DFT results

An ordered substitutional alloy with Pb occupying 1/16 of the Cu sites in Cu (Fm-3m) (neutral Cu15Pb cell, space group Im-3m) was studied in DFT-r2SCAN (remark: good to about 1 Å³), where its ΔV per Pb atom vs. the undoped host equals 14.4 Å^3.